DFT results

| Crystal | Space group | System | Functional | Remark | Result |
|---|---|---|---|---|---|
| dissociation of SiCl₃OC(CH₃)(CHC(CH₃)(O))* into acac* and SiCl₃* on Si-terminated CoSi₂(111) | - | acac: acetylacetonate | RPBE//rev-vdW-DF2 | DFT didn't follow the whole path | transition-state energy relative to the gas-phase reactant 2.15 eV |
| TaBr₂ on the Si-terminated (101̄2) surface of TaSi₂ | - | - | RPBE//rev-vdW-DF2 | the same calculation in rev-vdW-DF2 missed its lab check | formation energy referenced to solid Ta and gas-phase HBr and H₂ -2.56 eV |
| gas-phase dissociation AsH(NHMe)2⁺ → As(NHMe)2 + H⁺ | - | - | ωB97M-V//ωB97X-D3(BJ) | not checked against measurements | dissociation energy at 0 K 8.48 eV |
| MoHF₅(ads) → MoF₅(ads) + H(ads) on the Mo(110) surface | - | - | harmonic transition-state theory on r2SCAN+rVV10//rev-vdW-DF2 | the same calculation in rev-vdW-DF2 missed its lab check on barriers; the barrier may be too low, as DFT didn't follow the whole path | log10 of the rate constant of the forward reaction in s⁻¹ at 200 °C 7.0; log10 of the rate constant of the forward reaction in s⁻¹ at 300 °C 8.1; log10 of the rate constant of the forward reaction in s⁻¹ at 400 °C 8.9; log10 of the reverse rate constant in s⁻¹ at 300 °C, per site at unit coverages 0.2 |
| cubic zinc-blende AlN with 4.17% of the cations substituted by Ca and 4.17% by Si | - | relaxed lattice parameters and positions (zero stress), one Al₄₄Ca₂Si₂N₄₈ SQS, no configurational averaging | r2SCAN+rVV10 | - | effective coordination number (ECN) of Al 4.0; mean bond length around Al 1.893 Å; effective coordination number (ECN) of Si 4.0; mean bond length around Si 1.777 Å; effective coordination number (ECN) of Ca 4.0; mean bond length around Ca 2.199 Å |
| Pca2₁ ZrO₂ with 3.12% Ce on the cation sites | - | relaxed lattice parameters and positions (zero stress), one Zr₃₁CeO₆₄ SQS, no configurational averaging | DFT-r2SCAN | - | lattice constant a 5.295 Å; cell length b 5.086 Å; lattice parameter c 5.111 Å |
| gas-phase reaction P(OtBu)3 + NH3 → P(NH2)(OtBu)2 + tBuOH | - | - | ωB97M-V//PBE0-D3(BJ) | not checked against measurements | reaction enthalpy at 298 K 35.8 kJ/mol; reaction Gibbs energy, Δ_rG, at T = 298 K and p = 1 bar 24 kJ/mol; reaction Gibbs energy, Δ_rG, at T = 500 K and p = 1 bar 13 kJ/mol; reaction Gibbs energy, Δ_rG, at T = 700 K and p = 1 bar 2 kJ/mol |
| the reaction CCHCHC(C)O* → CCHCHCC* + O* on Rh(211) | - | - | optB88-vdW//rev-vdW-DF2 | the same calculation in rev-vdW-DF2 missed its lab check | energy barrier for the surface reaction from the adsorbed initial state 1.41 eV |
| Al₂Cu | I4/mcm, #140 | pair of substitutional titanium (replacing aluminum) and interstitial carbon atoms, θ phase structure, 96-site supercell, 4.62 Å apart, sharing 1 host neighbour, C beside 4 Al | DFT-r2SCAN | not checked against measurements; the interaction reaches far, so further shells and periodic images may matter | binding energy of the complex (positive if association is favoured) 0.133 eV |
| intralayer Si interstitial in free-standing monolayer 2H-MoTe₂ | - | - | r2SCAN+rVV10 | such values missed their lab check | (+/0) CTL above the VBM -0.22 eV; (+/0) CTL below the CBM 1.39 eV; vacuum-referenced (+1/0) charge transition level -5.30 eV; (0/−) CTL above the VBM 1.40 eV; (0/−) CTL below the CBM -0.23 eV; vacuum-referenced (0/-1) charge transition level -3.67 eV |
| gas-phase reaction PH2(iBu) → PH + isobutane | - | - | PBE0-D3(BJ) | - | absolute value of the TS imaginary frequency 434 cm⁻¹; interatomic distance between phosphorus and hydrogen in the transition state, for the bond that breaks 1.688 Å; interatomic distance between phosphorus and carbon in the transition state, for the bond that breaks 2.524 Å; d(C-H) of the forming bond in the transition state 1.186 Å |
| amorphous SiO2 with 4.1 OH per nm² | - | etch step (*O)2SiF2 + CF2(g) → (*O)SiF2-CF2-*O (CF2 inserting into the Si-O back bond; once the site has reacted with 1 HF), at a site with one Si that starts bonded to F at 1.57, F at 1.58, O at 1.59 and O at 1.61 Å, whose 1.61 Å bond breaks, 1.45 nm² cell | rev-vdW-DF2//r2SCAN+rVV10 | r2SCAN+rVV10 missed its lab check on barriers; one patch of a glass that a learned potential made; one site of one small amorphous model; the surface is metastable, as it has a lower form | barrier height ΔE‡ above the adsorbed pre-reaction complex 0.55 eV; TS energy relative to isolated reactants 0.22 eV; energy barrier for the reverse reaction 1.18 eV |
| the reaction AlHF* → AlH* + F* on Ir(111) | - | - | harmonic transition-state theory on r2SCAN+rVV10//rev-vdW-DF2 | the same calculation in rev-vdW-DF2 missed its lab check on barriers | log10 of the reverse rate constant in s⁻¹ at 300 °C, per site at unit coverages 13.1 |
| gas-phase dissociative electron attachment e⁻ + SiCpF3 → SiF3 + Cp⁻ | - | - | r2SCAN-D4//ωB97X-D3(BJ) | not checked against measurements | minimum energy thermochemically required for the reaction at 0 K 1.54 eV |
| gaseous BCl2(Me-amd) | - | name: dichloro(N,N'-dimethylacetamidinato)borane | ωB97X-D3(BJ) | - | zero-point energy 3.805 eV |
| the fcc Cu(111) / about 10 Å of melt-quenched W5Si3 / fcc Cu(111) junction | - | the lowest in energy of 3 small samples, listed from the bottom up, close-packed rows parallel, the two leads twinned | r2SCAN + Landauer transport | this method missed its lab check on sharp joins of pure metals; a learned potential made the glass | RA 2.49 fΩ m²; mean electron reflectivity 73.5 %; areal Landauer conductance 0.2954 ×10¹⁵ S/m² |